DFT results

At the LAK on r2SCAN geometries level, an O atom (bonded to 3 Ga; 3.83 Å from the defect) at an O vacancy (charge +2; the missing O was bonded to 4 Ga; nearest metals Ga at 2.1 Å, Ga at 2.2 Å, Ga at 2.3 Å, Ga at 2.4 Å and Ga at 3.3 Å) in amorphous Ga2O3 (remark: such values missed their lab check; a learned potential made the glass) shows an oxygen-17 quadrupolar coupling C_Q of 5.18 MHz. At the DFT (r2SCAN) level, an O atom (bonded to 3 In and 1 Ga; to 2 In and 1 Ga without the defect; 2.70 Å from the defect) at interstitial H (charge -1; as H on metal; nearest metals Zn at 1.7 Å, In at 1.9 Å, In at 3.4 Å, Zn at 3.5 Å and Ga at 3.5 Å) in low-density a-InGaZnO4 (ρ = 4.75 g/cm³) (remark: such values missed their lab check; a learned potential made the glass; usually not the lowest form at this charge; includes a lasting rearrangement of the glass) shows an oxygen-17 quadrupolar coupling C_Q of -4.52 MHz and an asymmetry η_Q of the quadrupole coupling tensor of 0.65. According to DFT (r2SCAN), an O atom (bonded to 3 In; 3.90 Å from the defect) at an O vacancy holding one H (charge +1; as H on metal; the missing O was bonded to 3 In; nearest metals In at 2.0 Å, In at 2.3 Å, In at 2.4 Å, In at 3.1 Å and In at 3.6 Å) in amorphous In-Ga-Zn-O (In:Ga:Zn = 10:1:1) (remark: such values missed their lab check; a learned potential made the glass) has an oxygen-17 quadrupolar coupling C_Q of 5.33 MHz and an asymmetry η_Q of the quadrupole coupling tensor of 0.44. According to DFT (r2SCAN), an O atom (bonded to 2 In, 1 Ga and 1 Zn; to 2 In and 1 Zn without the defect; 2.94 Å from the defect) at an O vacancy holding one H (charge -1; as H on metal; the missing O was bonded to 3 In; nearest metals In at 2.1 Å, In at 2.1 Å, In at 2.2 Å, Ga at 3.3 Å and In at 3.3 Å) in amorphous In-Ga-Zn-O (In:Ga:Zn = 2:1:2) (remark: such values missed their lab check; a learned potential made the glass; metals trap two of the electrons, and in HSE06 such forms are almost never as stable as charge +1) has an oxygen-17 quadrupolar coupling C_Q of -3.25 MHz and an asymmetry η_Q of the quadrupole coupling tensor of 0.83. According to r2SCAN with semicore states, an O atom (bonded to 1 In, 1 Ga and 1 Zn at 1.87 to 2.07 Å) in amorphous In-Ga-Zn-O (In:Ga:Zn = 1:3:2) (non-defective cell, melt-quench realization 2) (remark: such values missed their lab check; a learned potential made the glass) has an oxygen-17 quadrupolar coupling C_Q of 2.82 MHz. At the LAK on r2SCAN geometries level, an O atom (bonded to 2 In and 1 Ga; 3.69 Å from the defect) at interstitial H (charge -1; as a hydroxyl; nearest metals Ga at 2.4 Å, Zn at 2.6 Å, Zn at 2.6 Å, In at 2.8 Å and Ga at 2.9 Å) in amorphous In-Ga-Zn-O (In:Ga:Zn = 2:2:1) (remark: such values missed their lab check; a learned potential made the glass; it may ionize in a larger cell; metals trap two of the electrons, and in HSE06 such forms are almost never as stable as charge +1) shows an oxygen-17 quadrupolar coupling C_Q of -3.20 MHz. According to LAK on r2SCAN geometries, an O atom (bonded to 2 Ga and 1 Zn; 2.74 Å from the defect) at an O vacancy (charge 0; the missing O was bonded to 1 In and 2 Ga; nearest metals In at 1.4 Å, Ga at 2.0 Å, Ga at 2.5 Å, Zn at 3.5 Å and Ga at 3.5 Å) in amorphous In-Ga-Zn-O (In:Ga:Zn = 2:3:1) (remark: such values missed their lab check; a learned potential made the glass) has an oxygen-17 quadrupolar coupling C_Q of 4.28 MHz. At the LAK on r2SCAN geometries level, an O atom (bonded to 1 In and 2 Ga; to 1 In and 3 Ga without the defect; 3.14 Å from the defect) at interstitial H (charge -1; as a hydroxyl; nearest metals Ga at 2.4 Å, Ga at 2.5 Å, Ga at 2.9 Å, In at 3.1 Å and Ga at 3.3 Å) in amorphous In-Ga-Zn oxide (In:Ga:Zn = 1:4:1) (remark: such values missed their lab check; a learned potential made the glass; metals trap two of the electrons, and in HSE06 such forms are almost never as stable as charge +1; the sign means little, as η is near 1) shows an oxygen-17 quadrupolar coupling C_Q of 3.87 MHz. At the DFT (r2SCAN) level, an O atom (bonded to 2 Ga and 2 Zn; 3.24 Å from the defect) at an O vacancy (charge +2; the missing O was bonded to 4 Zn; nearest metals Zn at 2.4 Å, Zn at 2.5 Å, Zn at 2.5 Å, Zn at 2.7 Å and Zn at 3.6 Å) in amorphous Ga-Zn-O with Ga:Zn = 1:5 (remark: such values missed their lab check; a learned potential made the glass) shows an oxygen-17 quadrupolar coupling C_Q of 3.02 MHz and an asymmetry η_Q of the quadrupole coupling tensor of 0.62. According to DFT (r2SCAN), an O atom (bonded to 2 In and 1 Zn; 3.09 Å from the defect) at interstitial H (charge +1; as a hydroxyl; nearest metals In at 2.4 Å, In at 2.7 Å, In at 2.8 Å, In at 2.9 Å and In at 3.3 Å) in amorphous In-Zn-O with In:Zn = 2:1 (remark: such values missed their lab check; a learned potential made the glass) has an oxygen-17 quadrupolar coupling C_Q of 5.25 MHz and an asymmetry η_Q of the quadrupole coupling tensor of 0.06. At the LAK on r2SCAN geometries level, an O atom (bonded to 3 In and 1 Ga; 3.41 Å from the defect) at interstitial H (charge -1; as H on metal; nearest metals In at 1.8 Å, In at 2.0 Å, In at 2.4 Å, In at 3.2 Å and In at 3.6 Å) in amorphous In-Ga-Zn-O (In:Ga:Zn = 4:1:1) (remark: such values missed their lab check; a learned potential made the glass; the structure isn't a minimum in HSE06; usually not the lowest form at this charge; includes a lasting rearrangement of the glass) shows an oxygen-17 quadrupolar coupling C_Q of 1.87 MHz. According to LAK on r2SCAN geometries, an O atom (bonded to 2 In and 1 Ga; to 1 In, 1 Ga and 1 Zn without the defect; 1.60 Å from the defect) at interstitial H (charge -1; as a hydroxyl; nearest metals In at 2.3 Å, In at 2.5 Å, Zn at 2.5 Å, In at 2.6 Å and In at 2.8 Å) in amorphous In-Ga-Zn-O (In:Ga:Zn = 4:2:3) (remark: such values missed their lab check; a learned potential made the glass; metals trap two of the electrons, and in HSE06 such forms are almost never as stable as charge +1; the sign means little, as η is near 1) has an oxygen-17 quadrupolar coupling C_Q of -3.25 MHz. At the LAK on r2SCAN geometries level, an O atom (neighbours Zn at 2.09 Å (which has 4 O), In at 2.10 Å (5 O), In at 2.12 Å (6 O), Zn at 2.16 Å (4 O); 2.45 Å from the defect) at an O vacancy holding one H (charge -1; as H on metal; the missing O was bonded to 1 In and 2 Zn; nearest metals Zn at 1.8 Å, Zn at 2.0 Å, In at 2.2 Å, In at 3.2 Å and Zn at 3.3 Å) in amorphous In-Zn-O with In:Zn = 1:2 (remark: such values missed their lab check; a learned potential made the glass; it may ionize in a larger cell; metals trap two of the electrons, and in HSE06 such forms are almost never as stable as charge +1; the sign means little, as η is near 1) shows an oxygen-17 quadrupolar coupling C_Q of -1.38 MHz and an asymmetry η_Q of the quadrupole coupling tensor of 0.99. At the DFT (r2SCAN) level, an O atom (bonded to 2 Ga and 1 Zn; 2.98 Å from the defect) at an O vacancy (charge 0; the missing O was bonded to 3 Ga; nearest metals Ga at 1.4 Å, Ga at 1.6 Å, Ga at 2.3 Å, Ga at 3.4 Å and Zn at 3.4 Å) in amorphous Ga-Zn-O with Ga:Zn = 2:1 (remark: such values missed their lab check; a learned potential made the glass) shows an oxygen-17 quadrupolar coupling C_Q of 5.82 MHz and an asymmetry η_Q of the quadrupole coupling tensor of 0.39. According to LAK on r2SCAN geometries, an O atom (bonded to 4 Zn; 2.89 Å from the defect) at an O vacancy (charge +2; the missing O was bonded to 2 In and 2 Zn; nearest metals In at 1.8 Å, Zn at 2.2 Å, Zn at 2.5 Å, In at 2.9 Å and Zn at 3.2 Å) in amorphous In-Zn oxide (In:Zn = 1:5) (remark: such values missed their lab check; a learned potential made the glass) has an oxygen-17 quadrupolar coupling C_Q of -2.00 MHz. According to HSE06 on r2SCAN geometries, an O atom (bonded to 1 In and 2 Ga at 1.88 to 2.11 Å) in amorphous In-Ga-Zn-O (In:Ga:Zn = 1:2:1) (non-defective cell, melt-quench realization 2) (remark: such values missed their lab check; a learned potential made the glass) has an oxygen-17 quadrupolar coupling C_Q of 4.45 MHz. At the DFT (r2SCAN) level, an O atom (bonded to 2 Ga and 2 Zn at 1.87 to 2.38 Å) in amorphous Ga-Zn-O with Ga:Zn = 1:2 (non-defective cell, melt-quench realization 2) (remark: such values missed their lab check; a learned potential made the glass) shows an oxygen-17 quadrupolar coupling C_Q of 3.75 MHz and an asymmetry η_Q of the quadrupole coupling tensor of 0.34. At the LAK on r2SCAN geometries level, an O atom (bonded to 1 In, 1 Ga and 1 Zn; 2.92 Å from the defect) at interstitial H (charge +1; as a hydroxyl; nearest metals Zn at 2.5 Å, In at 2.5 Å, In at 2.6 Å, Ga at 2.7 Å and In at 3.1 Å) in amorphous In-Ga-Zn-O (In:Ga:Zn = 2:1:1) (remark: such values missed their lab check; a learned potential made the glass) shows an oxygen-17 quadrupolar coupling C_Q of 3.61 MHz. At the HSE06 on r2SCAN geometries level, an O atom (neighbours Ga at 1.82 Å (which has 4 O), In at 2.11 Å (5 O), Zn at 2.18 Å (4 O), In at 2.22 Å (6 O); 1.58 Å from the defect) at an O vacancy (charge +2; the missing O was bonded to 1 In, 2 Ga and 1 Zn; nearest metals Zn at 2.0 Å, In at 2.1 Å, Ga at 2.2 Å, Ga at 2.3 Å and In at 3.7 Å) in amorphous In-Ga-Zn-O (In:Ga:Zn = 3:1:2) (remark: such values missed their lab check; a learned potential made the glass; includes a lasting rearrangement of the glass) shows an oxygen-17 quadrupolar coupling C_Q of 2.09 MHz and an asymmetry η_Q of the quadrupole coupling tensor of 0.27. According to DFT (r2SCAN), an O atom (bonded to 1 In and 3 Zn; to 2 In and 2 Zn without the defect; 3.96 Å from the defect) at an O vacancy holding two H (charge 0; as two H on metals; the missing O was bonded to 2 In and 1 Ga; nearest metals Ga at 1.8 Å, In at 2.1 Å, Zn at 3.0 Å, In at 3.2 Å and Zn at 3.4 Å) in amorphous In-Ga-Zn-O (In:Ga:Zn = 5:1:6) (remark: such values missed their lab check; a learned potential made the glass; includes a lasting rearrangement of the glass) has an oxygen-17 quadrupolar coupling C_Q of 1.60 MHz and an asymmetry η_Q of the quadrupole coupling tensor of 0.84. At the DFT (r2SCAN) level, an O atom (bonded to 3 Ga; 2.94 Å from the defect) at an O vacancy holding one H (charge +1; as H on metal; the missing O was bonded to 2 In and 1 Ga; nearest metals Ga at 1.9 Å, In at 2.2 Å, In at 2.4 Å, Ga at 3.0 Å and Ga at 3.4 Å) in amorphous In-Ga-O with In:Ga = 1:2 (remark: such values missed their lab check; a learned potential made the glass) shows an oxygen-17 quadrupolar coupling C_Q of 6.27 MHz and an asymmetry η_Q of the quadrupole coupling tensor of 0.07. At the LAK on r2SCAN geometries level, an O atom (bonded to 2 In, 1 Ga and 1 Zn; 3.03 Å from the defect) at an O vacancy (charge 0; the missing O was bonded to 2 In, 1 Ga and 1 Zn; nearest metals Ga at 1.7 Å, Zn at 1.7 Å, In at 2.5 Å, In at 3.0 Å and Ga at 3.5 Å) in amorphous In-Ga-Zn-O (In:Ga:Zn = 5:1:3) (remark: such values missed their lab check; a learned potential made the glass) shows an oxygen-17 quadrupolar coupling C_Q of 1.71 MHz. At the DFT (r2SCAN) level, an O atom (bonded to 4 In; 2.40 Å from the defect) at an O vacancy holding two H (charge 0; as two H on metals; the missing O was bonded to 4 In; nearest metals In at 2.0 Å, In at 2.2 Å, In at 2.3 Å, In at 2.6 Å and In at 3.7 Å) in amorphous In2O3 (remark: such values missed their lab check; a learned potential made the glass) shows an oxygen-17 quadrupolar coupling C_Q of -2.57 MHz and an asymmetry η_Q of the quadrupole coupling tensor of 0.63. At the LAK on r2SCAN geometries level, an O atom (bonded to 2 In and 1 Ga; 3.26 Å from the defect) at an O vacancy (charge 0; the missing O was bonded to 2 In and 1 Ga; nearest metals In at 1.5 Å, In at 1.8 Å, Ga at 1.9 Å, Ga at 3.5 Å and In at 3.6 Å) in amorphous In-Ga-O with In:Ga = 2:1 (remark: such values missed their lab check; a learned potential made the glass) shows an oxygen-17 quadrupolar coupling C_Q of 4.23 MHz.